[r2SCAN] monoclinic hafnium oxide, Ba_Hf–S_O pair, charge +2, at a 3-fold site of O, C1 symmetry, atom: the defect's S, with 2 O, 3 Hf and 1 Ba as neighbours: Einstein frequency along the stiffest axis (all other atoms fixed) = 544 cm^-1, second-highest vibrational wavenumber from the single-atom partial Hessian (all other atoms frozen) = 478 cm^-1, Einstein wavenumber along the softest principal axis (all other atoms fixed) = 405 cm^-1
[r2SCAN] gallium nitride, P_N–S_N pair, charge +1, C1 symmetry, atom: the defect's P, with 4 Ga as neighbours: Einstein frequency along the stiffest axis (all other atoms fixed) = 459 cm^-1, second-highest vibrational wavenumber from the single-atom partial Hessian (all other atoms frozen) = 445 cm^-1, Einstein wavenumber along the softest principal axis (all other atoms fixed) = 425 cm^-1
[r2SCAN] sinoite (disilicon dinitride oxide), C_N–P_Si pair, charge +1, C1 symmetry, atom: the defect's C, with 1 P and 2 Si as neighbours: Einstein frequency along the stiffest axis (all other atoms fixed) = 950 cm^-1, second-highest vibrational wavenumber from the single-atom partial Hessian (all other atoms frozen) = 866 cm^-1, Einstein wavenumber along the softest principal axis (all other atoms fixed) = 446 cm^-1
[PBEsol at r2SCAN's lattice] wurtzite AlN in P63mc, Be on Al's site next to Zr on Al's site, charge +1, C1 symmetry, atom: the defect's Be, with 3 N as neighbours: Einstein frequency along the stiffest axis (all other atoms fixed) = 675 cm^-1
[r2SCAN] indium phosphide, Be_In defect, charge -1, Td symmetry, atom: the defect's Be, with 4 P as neighbours: Einstein frequency along the stiffest axis (all other atoms fixed) = 410 cm^-1, second-highest vibrational wavenumber from the single-atom partial Hessian (all other atoms frozen) = 409 cm^-1, Einstein wavenumber along the softest principal axis (all other atoms fixed) = 409 cm^-1
[r2SCAN] α-alumina in R-3c, #167, C_O–Si_Al pair, charge +2, C1 symmetry, atom: the defect's Si, with 5 O and 1 C as neighbours: Einstein frequency along the stiffest axis (all other atoms fixed) = 610 cm^-1, second-highest vibrational wavenumber from the single-atom partial Hessian (all other atoms frozen) = 507 cm^-1, Einstein wavenumber along the softest principal axis (all other atoms fixed) = 456 cm^-1
[r2SCAN] quartz-type germanium dioxide, Al_Ge–Si_Ge pair, charge -1, C1 symmetry, atom: the defect's Al, with 4 O as neighbours: Einstein frequency along the stiffest axis (all other atoms fixed) = 573 cm^-1, second-highest vibrational wavenumber from the single-atom partial Hessian (all other atoms frozen) = 523 cm^-1, Einstein wavenumber along the softest principal axis (all other atoms fixed) = 517 cm^-1
[r2SCAN] 4H-silicon carbide, B_Si–P_Si pair, 4H polytype, charge 0, Cs symmetry, atom: the defect's P, with 4 C as neighbours (remark: the defect has a further local mode, which wasn't calculated): Einstein frequency along the stiffest axis (all other atoms fixed) = 518 cm^-1, second-highest vibrational wavenumber from the single-atom partial Hessian (all other atoms frozen) = 515 cm^-1, Einstein wavenumber along the softest principal axis (all other atoms fixed) = 493 cm^-1
[r2SCAN] magnesium oxide, Ti_Mg–Hᵢ pair, charge +1, C3v symmetry, atom: the defect's H, with 1 Ti, 3 Mg and 3 O as neighbours: Einstein frequency along the stiffest axis (all other atoms fixed) = 2104 cm^-1, second-highest vibrational wavenumber from the single-atom partial Hessian (all other atoms frozen) = 1455 cm^-1, Einstein wavenumber along the softest principal axis (all other atoms fixed) = 1453 cm^-1
[r2SCAN] bixbyite indium oxide in Ia-3, #206, N_O–Ti_In pair, charge +2, C1 symmetry, atom: the defect's N, with 1 O, 1 Ti and 2 In as neighbours: Einstein frequency along the stiffest axis (all other atoms fixed) = 646 cm^-1, second-highest vibrational wavenumber from the single-atom partial Hessian (all other atoms frozen) = 525 cm^-1, Einstein wavenumber along the softest principal axis (all other atoms fixed) = 364 cm^-1